| Crystal | Symmetry | Functional | Result | experimental value |
|---|---|---|---|---|
| AlAg | Pmma | r²SCAN | volumetric mass density 6.878 g/cm3; mean nearest-neighbour distance 2.814 Å; a 4.692 Å; b 2.848 Å; c-axis lattice parameter 4.874 Å; average distance from the Al site to its 12 nearest neighbors 2.844 Å | - |
| cinnabar-type HgO | - | rev-vdW-DF2 | volumetric mass density 10.81 g/cm3 | density 11.14 g/cm³ (trigonal) |